Computed values

With r2SCAN, we obtain for tetragonal WRh8 (I4/mmm) a ρλ along the worst axis of 8.54 ×10⁻¹⁶ Ω m². Calculations on orthorhombic VCoB (Cmcm) with r2SCAN yield a ρλ along the worst axis of 12.7 ×10⁻¹⁶ Ω m² and a degree of transport spin polarisation of -1 %. Calculations on orthorhombic BaLaNi2Ge4 (Amm2) with r2SCAN yield a ρλ along the worst axis of 34.1 ×10⁻¹⁶ Ω m². With r2SCAN, we obtain for orthorhombic TiBi2 (Fddd) a ρλ along the worst axis of 38.5 ×10⁻¹⁶ Ω m². Calculations on Y6As5P (C2/m) with r2SCAN yield a ρλ along the worst axis of 102 ×10⁻¹⁶ Ω m². With r2SCAN, we obtain for orthorhombic Ti4NbCo3 (Pmmm) a ρλ along the worst axis of 13.9 ×10⁻¹⁶ Ω m² and a degree of transport spin polarisation of 11 %. With r2SCAN, we obtain for tetragonal CaPtP (I41md) a ρλ along the worst axis of 25.4 ×10⁻¹⁶ Ω m². Calculations on monoclinic ScAu (P21/m) with r2SCAN yield a ρλ along the worst axis of 18.7 ×10⁻¹⁶ Ω m². With r2SCAN+rVV10, we obtain for tetragonal K8CaSe6 (I-42m) a ρλ along the worst axis of 563 ×10⁻¹⁶ Ω m². With r2SCAN, we obtain for monoclinic Ba3Ga2Al4 (C2/m) a ρλ along the worst axis of 54.9 ×10⁻¹⁶ Ω m². With r2SCAN, we obtain for orthorhombic W2FeB2 (Immm) a ρλ along the worst axis of 18.1 ×10⁻¹⁶ Ω m². With r2SCAN, we obtain for Lu5Sn3O (P63/mcm) a ρλ along the worst axis of 57.3 ×10⁻¹⁶ Ω m². With r2SCAN+U, we obtain for monoclinic Sr4AmTi5O15 (C2/m) a ρλ along the worst axis of 133 ×10⁻¹⁶ Ω m² and a degree of transport spin polarisation of 70 %. Calculations on La2NiCu3Ga4 (P-4m2) with r2SCAN yield a ρλ along the worst axis of 20.4 ×10⁻¹⁶ Ω m². Calculations on Ca2MgRuO6 (C2/m) with r2SCAN yield a ρλ along the worst axis of 38.5 ×10⁻¹⁶ Ω m² and a degree of transport spin polarisation of 100 %. With r2SCAN, we obtain for monoclinic YScZr2P4 (P2/m) a ρλ along the worst axis of 15.6 ×10⁻¹⁶ Ω m². With r2SCAN, we obtain for orthorhombic MnFeCo6 (Amm2) a ρλ along the worst axis of 9.33 ×10⁻¹⁶ Ω m² and a degree of transport spin polarisation of 62 %. With r2SCAN, we obtain for orthorhombic perovskite CaRuO3 a ρλ along the worst axis of 26.5 ×10⁻¹⁶ Ω m² and a degree of transport spin polarisation of -100 %. Calculations on tetragonal TiPd5P (P4/mmm) with r2SCAN yield a ρλ along the worst axis of 33.6 ×10⁻¹⁶ Ω m². With r2SCAN, we obtain for tetragonal RhCuIn2 (P4/mmm) a ρλ along the worst axis of 14.7 ×10⁻¹⁶ Ω m². Calculations on monoclinic CuNi2Te3 (P21/m) with r2SCAN+rVV10 yield a ρλ along the worst axis of 46.4 ×10⁻¹⁶ Ω m². Calculations on orthorhombic V3WRu2 (Cmmm) with r2SCAN yield a ρλ along the worst axis of 11.5 ×10⁻¹⁶ Ω m². With r2SCAN, we obtain for monoclinic SrMg11Au (C2/m) a ρλ along the worst axis of 16.3 ×10⁻¹⁶ Ω m². With r2SCAN, we obtain for rhombohedral MgPt4Ga2Al (R-3m) a ρλ along the worst axis of 19.5 ×10⁻¹⁶ Ω m².